First-principles data

Bi12Mn6Mg6BaCs5 (Pmm2, no. 25) | r²SCAN | atomic volume: 34.1 Å³ per atom